With r2SCAN-D4//ωB97X-D3(BJ), we obtain for the ionizing collision of an electron with a free NbFCl4 molecule producing NbFCl3 + Cl⁺ + 2e (remark: not checked against measurements) a thermochemical onset at 0 K of 16.35 eV.

Calculations on tetragonal ZrO2 (P42/nmc) with cation sites 6.25% occupied by Si and O sites 3.12% vacant, uncompensated (stress-free, Zr30Si2O62 SQS supercell, one configuration) with DFT (PBEsol) (remark: the same calculation in r2SCAN+rVV10 missed its lab check) yield a total energy relative to the ferroelectric orthorhombic phase (Pca21) of -17.3 meV per formula unit.

With transition-state theory on HSE06-D3(BJ)//r2SCAN+rVV10 (no better than guessing on published processes), we obtain for the initial uptake of MoO2Cl2 after the inhibitor butanethiol (100 Pa; a full layer wherever it stays) on Si(100)-(2×1), with one OH and one H on each dimer, and every OH on the same side of the row versus amorphous HfO2 with 6.7 OH per nm² (precursor at 10 Pa) (remark: r2SCAN+rVV10 missed its lab check on sticking probabilities; first steps on ideal surfaces, not a film's selectivity; one patch of a glass that a learned potential made; the limits are for a further step that takes 1 s or no time; this approach missed its lab check on selectivity) a lower limit of log10 of the uptake rate on hydroxylated Si over that on HfO2 (250 °C) of -2.2, a lower limit of log10 of the uptake rate on hydroxylated Si over that on HfO2 (400 °C) of -2.8, a upper limit of log10 of the uptake rate on hydroxylated Si over that on HfO2 (250 °C) of 0.5 and a upper limit of log10 of the uptake rate on hydroxylated Si over that on HfO2 (400 °C) of 0.3.

With r2SCAN meta-GGA, we obtain for Va_Al in Al5W in P6322, #182 (remark: not checked against measurements) a pressure derivative of the migration enthalpy, ∂Hm/∂p, for hops along c of 2.8 Å³, an attempt frequency ν* along the c axis (Vineyard) of 3.8 THz and a modulus of the saddle-point imaginary phonon frequency for c-axis migration of 4.0 THz.

With ωB97M-V//r2SCAN+rVV10, we obtain for the reaction C3H7Cl2Si* + H2O → C3H8Cl2OSi + H* at a full inhibitor layer of trichloro(propyl)silane (bound by Si(nPr)Cl3 + H* → SiC3H7Cl2* + HCl; 2.5 per nm²) on amorphous HfO2 with 6.7×10¹⁴ OH/cm² (1.19 nm² supercell) (remark: r2SCAN+rVV10 missed its lab check on layers' densities and losses; one patch of a glass that a learned potential made; other bonds change too) a ΔE_rxn (separated reactants → adsorbed products) of 0.60 eV, a reaction energy from the separated reactants to the separated products of 1.08 eV and a desorption energy of the gaseous by-product of 0.49 eV.

Calculations on atomic Cl adsorbed on GaAs(100)-(2×2), ending in As-S pairs (θ = 0.78 nm⁻²) with RPBE-D3//r2SCAN+rVV10 (remark: not checked against measurements) yield an E_ads (negative for stable adsorption) of -2.10 eV and an energy of adsorption from half an isolated Cl2 molecule of -0.80 eV.

Calculations on the gas-phase abstraction Cu(iPr-amd) + OH → Cu(CH3CH(CH2)NC(CH3)NCH(CH3)CH3) + H2O (iPr-amd: N,N'-diisopropylacetamidinate) with transition-state theory with Eckart tunneling on ωB97M-V//ωB97X-D3(BJ) (remark: not checked against measurements; in ωB97M-V at 300 °C it's limited by collisions, so only an upper bound; overstated, as the saddle lies below the reactants; the pair may be trapped as a complex) yield a log₁₀ reaction probability per collision (100 °C, high-pressure limit) of 0.0, a log₁₀ reaction probability per collision (200 °C, high-pressure limit) of 0.0, a log₁₀ reaction probability per collision (300 °C, high-pressure limit) of 0.0 and a log₁₀ reaction probability per collision (400 °C, high-pressure limit) of -0.1.

With harmonic transition-state theory on RPBE//rev-vdW-DF2, we obtain for the reaction RuCl2(CO)* → RuCl(CO)* + Cl* on Al-terminated RuAl(100) a log10(k1/s⁻¹), forward step, T = 200 °C of 11.9, a log10(k1/s⁻¹), forward step, T = 300 °C of 12.1, a log10(k1/s⁻¹), forward step, T = 400 °C of 12.2 and a log10 of the site-normalized backward rate constant in s⁻¹ at unit coverages, 300 °C of 6.2.

Calculations on the band of the bend of CH bonded to two C and Ru (mixed with the bend of NH bonded to C and Ru; the 3rd highest in wavenumber of 7 such; one mode per cell) at the reacting site after the step aniline → NHPh* + H* (aniline dissociates at a bond to H) on clean (0001) surface of ruthenium (cell area 1.0 nm²) with r2SCAN+rVV10 (remark: not checked against measurements; the product may have lower forms) yield an out-of-plane IR intensity per cell of 0.2 km/mol.

Calculations on the gas-phase dissociative ionization e⁻ + HfCp2(OH) → HfCp2 + OH⁺ + 2 e⁻ with r2SCAN-D4//ωB97X-D3(BJ) (remark: not checked against measurements; a ground state's spin is unsure) yield a thermochemical onset at 0 K of 18.42 eV.

With r2SCAN+rVV10 on r2SCAN geometries, we obtain for a single Zn impurity atom in low-density glassy SiO2 (in charge state +2, EF = (E_VBM + E_CBM)/2, averaged over the most favourable site per cell) (remark: not checked against measurements; the glass is a bond-switching model) a formation energy with μ_Zn = E(bulk Zn) of 3.11 eV and a solution energy referenced to the isolated Zn atom of 1.42 eV.

With r2SCAN+rVV10//rev-vdW-DF2, we obtain for Ta(NH3)Cp(CO)2 adsorbed on N-terminated ε-TaN(10-11) (remark: the same calculation in rev-vdW-DF2 missed its lab check; a bond is so stretched that an adsorbate may be little more than its pieces; a pose with a barely broken bond is lower; some starts fell apart, so it may be short-lived) a formation energy referenced to solid Ta and gas-phase CH4, H2O, NH3 and H2 of 4.76 eV.